DFT results

Task: estimate the PBE result for ClHNa2 (R-3m, #166) (+1% biaxial strain parallel to (10-10)).
Answer: lattice strain Δd/d0 of the (10-10) planes -0.759 %